Simulation summary

Within r²SCAN+rVV10, polar orthorhombic (Pca21) HfO2 with Y on 12.5% of the cation sites and compensating vacancies on 3.12% of the O sites, with the dopants clustered on neighbouring sites (stress-free, Hf28Y4O62 cell) is found to have a crystal volume per cation-sublattice site of 33.81 Å3 and a mean polar shift of the anions from ideal fluorite positions of 0.225 Å.
gadolinium–silicon co-doped tetragonal ZrO2 (P42/nmc), on 6.25% and 3.12% of cation sites respectively, with 1.56% of O sites vacant as compensation (stress-free, one quasi-random Zr29Gd2SiO63 cell) was studied in r²SCAN+rVV10, where its crystal volume per cation-sublattice site equals 33.68 Å3.
aluminum-doped o-HfO2 (Pbcn), dopant content 12.5% of cation sites, compensating oxygen-vacancy content 3.12% of oxygen sites (stress-free, one quasi-random Hf28Al4O62 cell) was studied in r²SCAN+rVV10, where its crystal volume per cation-sublattice site equals 35.29 Å3.
Within r²SCAN+rVV10, polar orthorhombic (Pca21) HfO2 with Er on 6.25% of the cation sites and compensating vacancies on 1.56% of the O sites (stress-free, one quasi-random Hf30Er2O63 cell) is found to have a crystal volume per cation-sublattice site of 33.45 Å3 and a mean polar shift of the anions from ideal fluorite positions of 0.273 Å.
Within r²SCAN+rVV10, the tetragonal (P42/nmc) phase of ZrO2 doped with Gd on 12.5% of cation sites, with 3.12% of the O sites vacant for charge compensation (clamped to the polar phase's (111) plane at 0% biaxial strain, in its own lowest orientation, one quasi-random Zr28Gd4O62 cell) (remark: the tetragonal cell is distorted, and is tetragonal only on average) is found to have a crystal volume per cation-sublattice site of 34.39 Å3 and a half the trace of the in-plane stress tensor (tensile positive) of 1.7 GPa.
Within r²SCAN+rVV10, P21/c HfO2 with 6.25% of the cations replaced by Er, charge-balanced by O vacancies at 1.56% site concentration (clamped to the polar phase's (001) plane at -2% biaxial strain, in its own lowest orientation, one quasi-random Hf30Er2O63 cell) is found to have a crystal volume per cation-sublattice site of 33.64 Å3 and a half the trace of the in-plane stress tensor (tensile positive) of -10.1 GPa.
Within r²SCAN+rVV10, (Mg, Ta)-codoped w-AlN with Mg on 16.7% and Ta on 8.33% of cation sites ((0001) film at -2% biaxial strain, one quasi-random Al36Mg8Ta4N48 cell, uniform polarization reversal through the layered hexagonal structure) is found to have a V‡ per cation site of 19.13 Å3, a c/a at the transition state of 1.460 and a computed band-gap energy (at the transition state) of 0.78 eV.
Within r²SCAN+rVV10, antipolar orthorhombic (Pbca) ZrO2 with Ca on 3.12% of the cation sites and compensating vacancies on 1.56% of the O sites (clamped to the polar phase's (001) plane at -3% biaxial strain, in its own lowest orientation, one quasi-random Zr31CaO63 cell) is found to have a crystal volume per cation-sublattice site of 33.39 Å3 and a half the trace of the in-plane stress tensor (tensile positive) of -3.8 GPa.
Within r²SCAN+rVV10, AlN (wurtzite), Er content 25% of cation sites (stress-free, one quasi-random Al36Er12N48 cell) is found to have a crystal volume per cation-sublattice site of 23.70 Å3, a lattice constant ratio (c/a) of 1.560 and a ⟨u⟩ of 0.3896.
Within r²SCAN+rVV10, antipolar orthorhombic Pbca Hf0.5Zr0.5O2 with an aluminum cation fraction of 6.25% and a compensating oxygen-vacancy concentration of 1.56% of O sites (clamped to the polar phase's (111) plane at -2% biaxial strain, in its own lowest orientation, one quasi-random Hf15Zr15Al2O63 cell) is found to have a crystal volume per cation-sublattice site of 32.21 Å3 and a half the trace of the in-plane stress tensor (tensile positive) of -7.9 GPa.
Within r²SCAN+rVV10, Ga/Ta co-doped orthorhombic Pbcn Hf0.5Zr0.5O2 with 3.12% Ga and 3.12% Ta on the cation sites (stress-free, one quasi-random Hf15Zr15GaTaO64 cell) is found to have a crystal volume per cation-sublattice site of 36.28 Å3.
GaN (wurtzite), La content 8.33% of cation sites ((0001) film at 0% biaxial strain, one quasi-random Ga44La4N48 cell, lowest unconstrained path found for polarization reversal in 48 formula units) was studied in r²SCAN+rVV10, where its V‡ per cation site equals 24.57 Å3, its c/a at the transition state equals 1.655 and its computed band-gap energy (at the transition state) equals 1.81 eV.
Ce:Hf0.5Zr0.5O2 in the antipolar Pbca phase, 6.25 cation% Ce (clamped to the polar phase's (111) plane at -3% biaxial strain, in its own lowest orientation, one quasi-random Hf15Zr15Ce2O64 cell) was studied in r²SCAN+rVV10, where its crystal volume per cation-sublattice site equals 32.64 Å3 and its half the trace of the in-plane stress tensor (tensile positive) equals -12.9 GPa.
Within r²SCAN+rVV10, the tetragonal (P42/nmc) phase of Hf0.5Zr0.5O2 doped with Sc on 6.25% of cation sites, with 1.56% of the O sites vacant for charge compensation (clamped to the polar phase's (111) plane at -2% biaxial strain, in its own lowest orientation, one quasi-random Hf15Zr15Sc2O63 cell) (remark: the tetragonal cell is distorted, and is tetragonal only on average) is found to have a crystal volume per cation-sublattice site of 33.32 Å3 and a half the trace of the in-plane stress tensor (tensile positive) of -1.6 GPa.
Within r²SCAN+rVV10, GaN (wurtzite), Sb content 25% of cation sites (stress-free, one quasi-random Ga36Sb12N48 cell, lowest unconstrained path found for polarization reversal in 48 formula units) (remark: the saddle is unconfirmed) is found to have a V‡ per cation site of 25.52 Å3, a c/a at the transition state of 1.629 and a computed band-gap energy (at the transition state) of 0.66 eV.
Within r²SCAN+rVV10, polar orthorhombic (space group No. 29) Hf0.5Zr0.5O2 with Si on 6.25% of cation sites and uncompensated V_O on 1.56% of the O sublattice (stress-free, one quasi-random Hf15Zr15Si2O63 cell) is found to have a crystal volume per cation-sublattice site of 33.38 Å3 and a mean polar shift of the anions from ideal fluorite positions of 0.211 Å.
polar orthorhombic (Pca21) Hf0.5Zr0.5O2 with Mg on 3.12% of the cation sites and compensating vacancies on 1.56% of the O sites ((111) film at 0% biaxial strain, one quasi-random Zr16Hf15MgO63 cell, uniform polarization reversal with the polar and spacer layers swapping roles) was studied in r²SCAN+rVV10, where its V‡ per cation site equals 33.57 Å3 and its computed band-gap energy (at the transition state) equals 4.39 eV.
non-polar orthorhombic (Pbcn) HfO2 with V on 6.25% of the cation sites and N on 3.12% of the anion sites (stress-free, one quasi-random Hf30V2O62N2 cell) was studied in r²SCAN+rVV10, where its crystal volume per cation-sublattice site equals 35.97 Å3.
polar orthorhombic (Pca21) HfO2 with Gd on 6.25% of the cation sites and Nb on 6.25% of the cation sites (stress-free, one quasi-random Hf28Gd2Nb2O64 cell, uniform polarization reversal with the polar and spacer layers swapping roles) was studied in r²SCAN+rVV10 (remark: another path to the same state is lower; 4f levels left out), where its V‡ per cation site equals 35.61 Å3 and its computed band-gap energy (at the transition state) equals 3.96 eV.
Within r²SCAN+rVV10, polar orthorhombic (Pca21) ZrO2 with Al on 6.25% of the cation sites, compensating vacancies on 1.56% of the O sites and uncompensated vacancies on 3.12% of the O sites (stress-free, one quasi-random Zr30Al2O61 cell, uniform polarization reversal with oxygen crossing the cation planes, through Pbcm) is found to have a V‡ per cation site of 32.52 Å3 and a computed band-gap energy (at the transition state) of 1.30 eV.
Within r²SCAN+rVV10, (Ca, Zr)-codoped w-AlN with Ca on 4.17% and Zr on 4.17% of cation sites (stress-free, one quasi-random Al44Ca2Zr2N48 cell, uniform polarization reversal through the layered hexagonal structure) is found to have a V‡ per cation site of 20.47 Å3, a c/a at the transition state of 1.294 and a computed band-gap energy (at the transition state) of 2.87 eV.
Within r²SCAN+rVV10, the nonpolar orthorhombic Pbcn polymorph of HfO2 at an Sn cation fraction of 6.25% (stress-free, one quasi-random Hf30Sn2O64 cell) is found to have a crystal volume per cation-sublattice site of 36.36 Å3.
Within r²SCAN+rVV10, cation–anion co-doped tetragonal HfO2 (P42/nmc) with Sc on 3.12% of cation sites and F on 1.56% of anion sites (stress-free, one quasi-random Hf31ScO63F cell) is found to have a crystal volume per cation-sublattice site of 32.99 Å3.
Within r²SCAN+rVV10, rock salt AlN with Zn on 8.33% of the cation sites and Zr on 8.33% of the cation sites (stress-free, one quasi-random Al40Zn4Zr4N48 cell) is found to have a crystal volume per cation-sublattice site of 17.57 Å3.
ZnO (wurtzite), Be content 25% of cation sites (stress-free, one quasi-random Zn36Be12O48 cell, uniform polarization reversal through the layered hexagonal structure) was studied in r²SCAN+rVV10, where its V‡ per cation site equals 20.64 Å3, its c/a at the transition state equals 1.441 and its computed band-gap energy (at the transition state) equals 2.10 eV.
Within r²SCAN+rVV10, HfO2, orthorhombic, space group Pbcn (No. 60) (clamped to the polar phase's (001) plane at -2% biaxial strain, in its own lowest orientation) is found to have a crystal volume per cation-sublattice site of 36.10 Å3 and a half the trace of the in-plane stress tensor (tensile positive) of -2.6 GPa.
(Ca, Zr)-codoped w-Al0.75Sc0.25N with Ca on 4.17% and Zr on 4.17% of cation sites (stress-free, one quasi-random Al32Sc12Zr2Ca2N48 cell, lowest unconstrained path found for polarization reversal in 48 formula units) was studied in r²SCAN+rVV10, where its V‡ per cation site equals 23.41 Å3, its c/a at the transition state equals 1.488 and its computed band-gap energy (at the transition state) equals 2.94 eV.
polar orthorhombic (Pca21) Hf0.5Zr0.5O2 with Gd on 3.12% of the cation sites, Sc on 3.12% of the cation sites and compensating vacancies on 1.56% of the O sites (stress-free, one quasi-random Hf15Zr15GdScO63 cell) was studied in r²SCAN+rVV10, where its crystal volume per cation-sublattice site equals 33.68 Å3 and its mean polar shift of the anions from ideal fluorite positions equals 0.270 Å.
Within r²SCAN+rVV10, GaN (wurtzite), Lu content 8.33% of cation sites (stress-free, one quasi-random Ga44Lu4N48 cell, uniform polarization reversal through the layered hexagonal structure) is found to have a V‡ per cation site of 22.84 Å3, a c/a at the transition state of 1.397 and a computed band-gap energy (at the transition state) of 1.78 eV.
Within r²SCAN+rVV10, HfO2 (Pca2₁) doped with Ce at 6.25% of the cation sublattice ((111) film at +2% biaxial strain, one quasi-random Hf30Ce2O64 cell, uniform polarization reversal through the tetragonal structure) is found to have a V‡ per cation site of 34.22 Å3 and a computed band-gap energy (at the transition state) of 2.50 eV.
Mg/Hf co-doped rocksalt AlN with 8.33% Mg and 8.33% Hf on the cation sites (stress-free, one quasi-random Al40Mg4Hf4N48 cell) was studied in r²SCAN+rVV10, where its crystal volume per cation-sublattice site equals 17.46 Å3.
HfO2, polar orthorhombic Pca21 structure, O sublattice 1.56% vacant with no charge compensation ((111) film at 0% biaxial strain, Hf32O63 cell, uniform polarization reversal through the tetragonal structure) was studied in r²SCAN+rVV10, where its V‡ per cation site equals 33.07 Å3 and its computed band-gap energy (at the transition state) equals 1.98 eV.